Calculated properties

Sr$_3$OsO$_6$ in P$\bar{1}$, neutral O vacancy (site 2 of 3), 30-site supercell, all Δμ = 0 relative to the elemental phases by DFT-HSE06 (remark: doubtful: it includes the strain energy of another functional's geometry) -> formation energy E$_f$ 2.3 eV
MgLaSn(100) in P4/nmm, film thickness 13.8 Å by DFT-r2SCAN -> mean NN distance 3.059 angstrom, film thickness measured between the outermost atomic centers 12.08 angstrom, shortest interatomic distance 2.871 angstrom
HfTiO$_4$ in Pnc2, neutral Ti vacancy, simulation box of 24 atoms by DFT-r2SCAN (remark: doubtful) -> calculated largest energy gap near the Fermi level 1.972 eV [measured: HfTiO4 (orthorhombic, Pbcn): optical gap = 3.42 eV (film, as deposited, indirect allowed transition, XPS Hf:Ti 0.48:0.52, optical absorption)]
Pd3Au4Cu in C2/m, neutral Cu vacancy, 32-atom cell, from the pure elements by DFT-HSE06 (remark: doubtful: it includes the strain energy of another functional's geometry) -> formation energy E$_f$ 1.2 eV